Simulation summary

O at the (11-23)[1-100] symmetric tilt grain boundary in hcp Ru, one solute atom per 0.83 nm² by RPBE (remark: only its sign in r2SCAN was checked against measurements) → change in Griffith work of interfacial separation per solute atom (Rice-Wang, negative if embrittling), solute at the energetically preferred site on either fracture surface -2.63 eV
Ag impurity at the Sigma 11 (113) symmetric tilt boundary about [1-10] in fcc Cu, solute coverage of one atom per 0.85 nm² by r²SCAN (remark: only its sign was checked against measurements) → change in Griffith work of interfacial separation per solute atom (Rice-Wang, negative if embrittling), solute at the energetically preferred site on either fracture surface -0.51 eV, work of separation with solute minus that without, per area (solute at the most stable site of either fracture surface) -0.10 J m-2
F at the Σ17 (530)[001] symmetric tilt grain boundary in bcc Mo, one solute atom per 0.87 nm² by GGA-PBEsol (remark: only its sign in r2SCAN was checked against measurements) → solute-induced change in the work of separation per solute atom in the Rice-Wang model, solute staying where cleavage leaves it (negative = embrittling) -3.13 eV